At the DFT-HSE06 level, a 2D sheet of HfSn3Se8 shows a VBM depth below vacuum of 6.3 eV.
At the HISS level, a 2D sheet of WMo2S6 shows a VBM depth below vacuum of 6.5 eV.